When a Ga atom (bonded to 4 O at 1.79 to 1.92 Å) in glassy Ga<sub>2</sub>O<sub>3</sub> (non-defective cell, melt-quench realization 8) is calculated with HSE06 on r2SCAN geometries (remark: such values missed their lab check; a learned potential made the glass), the quadrupole coupling C_Q of ⁷¹Ga is 15.3 MHz.
When an O atom (bonded to 1 In and 2 Ga at 1.83 to 2.05 Å) in amorphous In-Ga oxide (In:Ga = 1:2) (defect-free, quenched sample 6) is calculated with DFT-r2SCAN (remark: such values missed their lab check; a learned potential made the glass), the quadrupole coupling C_Q of ¹⁷O is 5.70 MHz and the field-gradient asymmetry η is 0.32.
When H-terminated Ge(100)-(2×1), one H per dimer atom, after substituting Br for 6.3 H per nm² (1.28 nm² slab cell) is calculated with HSE06//r2SCAN+rVV10 (remark: r2SCAN+rVV10 missed its lab check on level shifts), the shift of the vacuum level from the unmodified surface (against the potential deep in the slab) is 1.31 eV.
We ran transition-state theory on RPBE with r2SCAN+rVV10's prefactor on a single Co adatom on two layers of pseudomorphic Ag on Mo(110) (remark: not checked against measurements; a lower site may have been missed; probably depends on the cell's size; the added element's arrangement is assumed) and found that its rate per path of hopping in the easiest direction (25 °C) is 2e+09 s⁻¹, its rate per path of hopping in the easiest direction (100 °C) is 8.8e+09 s⁻¹, its rate per path of hopping in the easiest direction (250 °C) is 4.8e+10 s⁻¹ and its rate per path of hopping in the easiest direction (400 °C) is 1.2e+11 s⁻¹.
We ran harmonic transition-state theory on optB88-vdW//rev-vdW-DF2 on the reaction cyclo[C(CH2CH3)CH2CH2CH2CH]* → cyclo[C(CH2CH3)CH2CH2CHCH]* + H* on Rh(100) (remark: the same calculation in rev-vdW-DF2 missed its lab check on barriers) and found that its log10 of the forward rate constant in s⁻¹ (200 °C) is 10.5, its log10 of the forward rate constant in s⁻¹ (300 °C) is 11.0, its log10 of the forward rate constant in s⁻¹ (400 °C) is 11.3, its log10 of the backward rate constant in s⁻¹ (300 °C, per site at unit coverages) is 6.5 and its log10 of the reaction probability per collision from the gas (300 °C) is 0.0.
We ran r2SCAN + T-matrix and Boltzmann transport on an interstitial Ni atom (Ni<sub>i</sub>) in corundum (alumina) (neutral defects, 1 × 10²⁰ cm⁻³, directionally averaged) (remark: this method missed its lab check) and found that its reduction of the lattice thermal conductivity at 300 K is 36 % and its added thermal resistivity at 300 K is 14 m K/kW.
When the reaction Si-O + HCl → Si-Cl + H-O of one molecule with one Si-O bond in BPSG with an atomic ratio B:P:Si = 3:2:14 (modeled as Si<sub>28</sub>B<sub>6</sub>P<sub>4</sub>O<sub>75</sub>) (one bond selected for low product energy, r = 1.6 Å, CN(attacked Si) = 4 O, CN(leaving O) = 1 B + 1 Si, angle at the leaving atom 140°) is calculated with r2SCAN+rVV10 (remark: the glass is a bond-switching model; rough, as the saddle's unstable mode wasn't resolved), the zero-point correction to the transition-state energy (relative to the free gas and the empty glass) is 0.11 eV.
We ran harmonic transition-state theory on RPBE//rev-vdW-DF2 on the reaction AlH3(N(CH3)3)* → AlH3* + N(CH3)3* on Al/Co-terminated CoAl(110) precovered with 3.3 CH2CHCH2 per nm² (slab cell with a surface area of 0.91 nm²) (remark: only an estimate, as no saddle converged; may be too fast, as any rise to the separated fragments isn't counted) and found that its log10 of the forward rate constant in s⁻¹ (200 °C) is 13.0, its log10 of the forward rate constant in s⁻¹ (300 °C) is 13.1, its log10 of the forward rate constant in s⁻¹ (400 °C) is 13.1 and its log10 of the reaction probability per collision from the gas (300 °C, if the layer doesn't block it) is 0.0.
When Ru [Fm-3m] (in shear on (110) along [1-10], other stresses relaxed) is calculated with RPBE (remark: the same calculation in r2SCAN missed its lab check; in r2SCAN an instability sets in before the peak), the ideal shear strength (first peak of the true stress) is 26.0 GPa.
We ran optB86b-vdW on r2SCAN geometries on a Ni-for-Nb substitution (NiNb) in hexagonal NbN (niobium nitride) [P-6m2] (remark: not checked against measurements) and found that its solution energy (against bulk Ni and bulk Nb) is 3.46 eV.
We ran DFT-PBEsol on the band of the C-H stretch of CH bonded to two C and O (2 modes per cell) at the reacting site after the step O-SiMe3* + [AlMe2(OiPr)]2 → O-Al2Me3(OiPr)2* + SiMe4 (earlier: SiMe3(NMe2) binds at O-H and loses NMe2 as HNMe2) on (101) surface of α-cristobalite SiO<sub>2</sub> with 4.9 Q³ silanols/nm² (1.6 nm² per periodic cell) (remark: the product may have lower forms) and found that its mean length of the stretching bonds is 1.108 Å.
We ran HSE06-D3(BJ)//r2SCAN+rVV10 on the reaction Hf* + F* + Zn(C2H5)2(g) → Hf(C2H5)* + ZnF(C2H5)(g) at a top Hf atom (originally bonded to 6 F) on HfF<sub>4</sub>(-111) slab (1.78 nm² slab cell) (remark: not checked against measurements) and found that its reaction energy of the ligand's uptake is 1.01 eV.
When a N-for-O substitution paired with a N-for-O substitution (NO–NO) in hexagonal lanthanum oxide (charge +2, spin 1, on the O site with 6 La at a mean 2.73 Å and the O site with 4 La at a mean 2.39 Å, about Cs symmetry, nucleus: La with 6 O at 2.32 to 2.83 Å and 2 N at 2.61 to 2.93 Å, 2.93 Å from the atom with the most spin) is calculated with DFT-HSE06 (remark: the isotropic part lacks core polarization), the isotropic ¹³⁹La hyperfine coupling a is 0.80 MHz and the axial ¹³⁹La hyperfine coupling b (A∥ = a + 2b) is 5.10 MHz.
We ran DFT-PBEsol on the band of the bend of SiH bonded to three Si (2 modes per cell) at the reacting site before the step Si-H* + Si(nPr)(OMe)3 → Si-Si(nPr)(OMe)2* + MeOH on Si(100)-(2×1)-H phase with all dimers doubly occupied as H–Si–Si–H (1.2 nm² per periodic cell) (remark: not checked against measurements) and found that its infrared intensity (per cell, field normal to the surface) is 0.1 km/mol.
We ran DFT-HSE06 on indium vacancy near the Al<sub>2</sub>O<sub>3</sub>/In<sub>0.5</sub>Ga<sub>0.5</sub>As(110) interface (In<sub>0.5</sub>Ga<sub>0.5</sub>As side of interface 2, 2.6 Å in, lower In<sub>0.5</sub>Ga<sub>0.5</sub>As (110) face against Al<sub>2</sub>O<sub>3</sub>, 4 As first neighbours) (remark: one site in one model; shallow levels aren't counted; includes a wider rearrangement of the stack; the defect moves or rebonds away from this site) and found that its stable charge across the gap of In0.5Ga0.5As is -1 e.
When Si on the C site paired with a Ti-for-Si substitution (SiC–TiSi) in 4H-silicon carbide [P6<sub>3</sub>mc] (4H polytype, charge +3, spin 1/2, on the quasi-cubic site of C and the quasi-cubic site of Si, about Cs symmetry, nucleus: Ti with 2 Si at 2.25 to 2.29 Å and 4 C at 2.33 to 2.63 Å, part of the defect and with the most spin) is calculated with DD-PBE0 on HSE06 geometries (remark: the ground state is unsure), the net spin on the atom (in its Voronoi cell) is 0.570 electrons.
We ran PBEsol ΔSCF on HSE06 geometries on a Si atom (bonded to 2 N at 1.76 to 1.77 Å and 2 Si at 2.41 to 2.48 Å; 1.8 Å from the defect's centre; 4.5 Å into the amorphous Si3N4 from the interface at the Ga face (0001) of GaN) at an N vacancy (charge -1; 5.1 Å into the amorphous Si3N4 from the interface at the Ga face (0001) of GaN) in a stack of Si<sub>3</sub>N<sub>4</sub> on the polar planes of GaN (remark: atoms' shifts narrowly missed their lab check; one small model of the interface; includes a wider rearrangement of the stack; atoms move off their sites; a lower structure may be missing; the frozen core made Si's shifts 12% too large in test molecules) and found that its core-level Si 2p binding-energy shift (relative to the mean line inside the amorphous Si3N4 without the defect) is -1.74 eV, its initial-state part of the Si 2p shift (relative to the mean line inside the amorphous Si3N4 without the defect) is -1.11 eV and its final-state (screening) part of the Si 2p shift (relative to the mean line inside the amorphous Si3N4 without the defect) is -0.63 eV.
We ran r2SCAN+rVV10 on r2SCAN geometries on an added Mo atom in a-Ge<sub>2</sub>As<sub>3</sub>Se<sub>5</sub> (charge state q = +2, electron chemical potential at midgap, average over the cells' most stable sites) (remark: not checked against measurements; a learned potential made the glass; the guest binds to a flaw of the glass in some cells) and found that its solution energy (against bulk Mo) is 1.35 eV and its solution energy (against a free Mo atom) is -4.64 eV.
We ran B3LYP-D4/C-PCM on the first transition state in the aqueous cleavage of the Si-N bond of Si(OSiH3)3-NHSiH3 (a cluster model of silicon oxynitride) by HF with HCl (3 further explicit waters, etchant at 1 mol/L, its parts already together, associative path; at this point: Si-F forms and 2 H transfers) and found that its Si-N distance (bond to the leaving group) is 1.848 Å, its magnitude of the imaginary frequency is 204 cm-1, its Si-F distance (forming bond) is 2.328 Å and its angle between the forming bond and the bond to the leaving group is 177 degrees.
When a surface O atom (bonded to 2 H and Hf; donating an H bond to Cl; 0.1 Å above the adsorbate-free surface's top heavy atom) beside reacted GeCl4 (split into Cl3Ge (on Hf and O) and Cl (on Hf)) on hydroxylated (-111) surface of monoclinic HfO<sub>2</sub> with 2.3 terminal and 2.3 bridging OH groups per nm² (adsorption density 0.76 nm⁻²) is calculated with HSE06 ΔSCF on r2SCAN+rVV10 geometries (remark: its lab check passed, but had no case like this; other products may be lower), the core-level O 1s binding energy (from the vacuum level of the adsorbate-free surface, calibrated to one measured line) is 538.79 eV and the core-level O 1s binding-energy shift (relative to the substrate's own line) is 3.60 eV.
When an O atom (bonded to 3 In and 1 Ga; 3.00 Å from the defect) at an O vacancy holding one H (charge +1; as H on metal; the missing O was bonded to 4 In; nearest metals In at 2.2 Å, In at 2.4 Å, In at 2.6 Å, In at 2.7 Å and Ga at 2.9 Å) in amorphous In-Ga-O with In:Ga = 3:1 is calculated with DFT-r2SCAN (remark: such values missed their lab check; a learned potential made the glass), the quadrupole coupling C_Q of ¹⁷O is 1.76 MHz and the field-gradient asymmetry η is 0.65.
When vacancy-mediated Sn diffusion in orthorhombic Mo<sub>2</sub>C (dimolybdenum carbide) [Pbcn] (Mo-site substitution plus Mo vacancy, a < c < b cell convention) is calculated with optB86b-vdW on r2SCAN geometries (remark: not checked against measurements; the host rearranges differently round the pair and the lone vacancy), the solute-vacancy binding energy (positive if they attract) is 1.56 eV.
We ran r2SCAN+rVV10 on the band of the O-H stretch of OH bonded to Ga (one mode per cell) at the reacting site before the step O-H* + Si(OEt)4 → O-Si(OEt)3* + EtOH on a-InGaZnO<sub>4</sub> (6.9 OH/nm²) (1.2 nm² per periodic cell) (remark: one small patch, and a learned potential made the glass) and found that its mean length of the stretching bonds is 0.961 Å and its Cartesian force constant between the bond's two atoms (along the bond) is 50.2 eV/Å².
We ran binary-encounter-Bethe (BEB) theory on G0W0 levels//ωB97X-D3(BJ) on gaseous SiH2(OiPr) (name: dihydrido(isopropoxo)silicon) (remark: not checked against measurements) and found that its electron energy at the peak of the ionization cross section is 72 eV.
When the gas-phase addition of BCl<sub>3</sub> to CrO<sub>2</sub>Cl<sub>2</sub> to form CrO(BCl<sub>2</sub>O)Cl<sub>3</sub> is calculated with r2SCAN-D4//ωB97X-D3(BJ) (remark: not checked against measurements; part of the path wasn't followed, so the barrier may be higher), the transition-state enthalpy at 298 K (relative to the separated reactants, singlet path, step 1 of 2) is 39.0 kJ/mol.
We ran DFT-r2SCAN on interstitial F in ferroelectric LiNbO3 [R3c] (remark: the spin is unsure; a lower state may be missing; the guest may have taken a host atom's site; this charge state isn't settled) and found that its local moment on the F atom (charge +2, in its PAW sphere) is 0.00 μB.
We ran DFT-PBEsol on the band of the bend of OH bonded to two Zr (the lower in wavenumber of 2 such; one mode per cell) at the reacting site before the step O-HfCl3* + H2O → O-HfCl2(OH)* + HCl (earlier: HfCl4 binds at O-H and loses Cl as HCl) on hydroxylated monoclinic ZrO2(-111), with 4.5 bridging OH per nm² (1.3 nm² cell) (remark: not checked against measurements) and found that its infrared intensity (per cell, field normal to the surface) is 0.1 km/mol.
We ran r2SCAN+rVV10 on BCl3 adsorbed on β-Si3N4(0001) with 6.0 Cl and 6.0 NH per nm² (coverage 0.67 per nm², intact) and found that its net Bader charge on the adsorbate is 0.00 e and its vacuum level shift on adsorption is -0.03 eV.
When the gas-phase dissociative electron attachment e⁻ + SbH2(NEt2) → SbH2⁻ + NEt2 is calculated with PBE0-D3(BJ)//ωB97X-D3(BJ) (remark: not checked against measurements), the thermochemical threshold energy at 0 K is 0.58 eV.
When Au on Hf's site in HfZrO4 [Pc] (polar orthorhombic phase, Hf and Zr in alternate (001) planes, charge -2, spin 1/2, about C1 symmetry) is calculated with PBEsol on HSE06 geometries, the net spin on all the Au atoms is 0.49 electrons, the net spin on all the Hf atoms is 0.02 electrons, the net spin on all the O atoms is 0.47 electrons and the net spin on all the Zr atoms is 0.02 electrons.
We ran harmonic transition-state theory on optB88-vdW//rev-vdW-DF2 on the reaction SiH3CH3* → CH3* + SiH3* on Si-terminated CoSi2(111) precovered with 4.0 (Cp) per nm² (slab cell with a surface area of 1.49 nm²) (remark: the same calculation in rev-vdW-DF2 missed its lab check on clean surfaces' barriers; the layer has a lower arrangement that the search missed; the barrier may be too high, as the path starts above the reactants' lowest state; a structure isn't fully relaxed; the barrier may be too low, as DFT didn't follow the whole path) and found that its log10 of the forward rate constant in s⁻¹ (200 °C) is -14.7, its log10 of the forward rate constant in s⁻¹ (300 °C) is -9.7, its log10 of the forward rate constant in s⁻¹ (400 °C) is -6.3 and its log10 of the reaction probability per collision from the gas (300 °C, if the layer doesn't block it) is -21.2.
When the reaction MoH2Cp2(g) + 13/2 H2(g) + NH3(g) → MoN(s) + 2 C2H2(g) + 6 CH4(g) is calculated with RPBE//rev-vdW-DF2 (remark: this method missed its lab check, putting depositions too far uphill), the electronic reaction energy is -3.68 eV, the reaction free energy with each gas at 1 bar (200 °C) is -3.18 eV, the reaction free energy with each gas at 1 bar (300 °C) is -3.26 eV and the reaction free energy with each gas at 1 bar (400 °C) is -3.31 eV.